DFT results

Compound & Case & Method & Remark & Energy of the proposed path's top above the adsorbed reactant [eV] \\
\hline
SiHOC(CH$_{3}$)(CHC(CH$_{3}$)(O))* → acac* + SiH* on Mo(111) & acac: acetylacetonate & rev-vdW-DF2 & this method missed its lab check; the barrier may be far too high, as the path may not begin at the reactant's lowest pose; no saddle, as the path falls straight to the products & 0.42 \\